formula  space group  functional  result  measured
Rb2Zn5P4  Cmcm  r²SCAN  mean atomic volume 20.1 Å^3/atom  -
C20H12Br2N2  P-1, no. 2  r²SCAN+rVV10  number of electrons in occupied 2p states per C atom 2.8; band center ε_2p − E_VBM of occupied C states -4.90 eV; number of electrons in occupied 1s states per H atom 0.7; band center ε_1s − E_VBM of occupied H states -5.82 eV; number of electrons in occupied 2p states per N atom 3.5; band center ε_2p − E_VBM of occupied N states -3.63 eV  -
Cs2Ba2USe6  C2/m  r²SCAN+rVV10  EFG tensor eigenvalue V_zz for Cs -6.71 ×10²¹ V/m²; cesium electric field gradient (EFG) asymmetry parameter 0.63; absolute value of the nuclear quadrupole coupling constant of cesium 0.557 MHz; highest zero-field quadrupole resonance frequency of the Cs nuclei 0.114 MHz; EFG tensor eigenvalue V_zz for Ba 6.11 ×10²¹ V/m²; barium electric field gradient (EFG) asymmetry parameter 0.28  -
BaRh2SnAs  I4mm  r²SCAN  11 component of the elastic stiffness tensor in Voigt notation 130 GPa; 12 component of the elastic stiffness tensor in Voigt notation 55.6 GPa; 13 component of the elastic stiffness tensor in Voigt notation 48.5 GPa; 33 component of the elastic stiffness tensor in Voigt notation 72.6 GPa; 44 component of the elastic stiffness tensor in Voigt notation 34.1 GPa; 66 component of the elastic stiffness tensor in Voigt notation 61.8 GPa  -
K3BAs2  C2/c, no. 15  r²SCAN+rVV10 shifted to the HSE06 gap  calculated blueshift of the absorption onset from the bandgap 0.52 eV; E_onset (direct absorption, α = 10/μm) 2.73 eV; α_dir(589 nm) 0.00 per μm; ideal solar conversion efficiency of a 0.5 micron thick PV cell without phonon-assisted absorption 8.4 %  -
Ba2EuNpO6  P-1, no. 2  r²SCAN+U  μ_0M 0.032 T; electron spin polarisation at ε_F -4 %  -
Na2Er2HfS6  C2/m, no. 12  r²SCAN  E_form -2.05 eV atom⁻¹  -
Mg3Ru2PdSn3  P-62m, no. 189  r²SCAN  nearest-neighbour bond length d(Mg–Pd) 2.63 Å; nearest-neighbour bond length d(Mg–Ru) 2.74 Å; nearest-neighbour bond length d(Ru–Sn) 2.85 Å  -
indium arsenide  P42/mnm, no. 136  r²SCAN+rVV10 shifted to the HSE06 gap  long-wavelength index of refraction 3.30; ε_inf 10.9; real part of the complex refractive index at 589 nm 3.55; zero-frequency electronic birefringence Δn(0) 0.050; birefringence (λ = 589 nm) 0.033; E_onset (direct absorption, α = 1/μm) 0.64 eV  InAs (F-43m): electronic permittivity = 11.8 (300 K); InAs (zincblende, F-43m): refractive index = 3.5 (298 K)
Fr4PdSi2O7  P-1, no. 2  HSE  calculated E_g 3.92 eV  -
Rh12IrPt3  P4/mmm, no. 123  r²SCAN  color coordinate L* 92; a* (CIELAB colour) 0.00; yellowness (b*) 3; CIELAB chroma 3  -
LaAc(AsO4)2  I-4m2, no. 119  r²SCAN  m_h (∥ ab) 1.7 m0; m*_h,∥c 5.1 m0  -
TlInICl  R3m, no. 160  r²SCAN+rVV10  hull distance 86 meV per atom; energy of cohesion 2.73 eV atom⁻¹; mass density 5.53 g/cm^3; ΔH_f (incl. SOC) -0.743 eV atom⁻¹  -
MgV2O2F6  P1  r²SCAN+U  44 component of the elastic stiffness tensor in Voigt notation 23.2 GPa; 55 component of the elastic stiffness tensor in Voigt notation 21.5 GPa; 66 component of the elastic stiffness tensor in Voigt notation 56.4 GPa; 14 component of the elastic stiffness tensor in Voigt notation 0.7 GPa; 15 component of the elastic stiffness tensor in Voigt notation 2.0 GPa; 16 component of the elastic stiffness tensor in Voigt notation -10.3 GPa  -
Ti6Sn2C  P-3m1, no. 164  r²SCAN  total DOS at the Fermi energy calculated with SOC 0.57 per eV per atom  -
Sr2CoPdO6  P-1, no. 2  r²SCAN+U shifted to the HSE06 gap  calculated blueshift of the absorption onset from the bandgap 0.07 eV; E_onset (direct absorption, α = 10/μm) 0.86 eV; α_dir(589 nm) 12 per μm; ideal solar conversion efficiency of a 0.5 micron thick PV cell without phonon-assisted absorption 24.2 %  -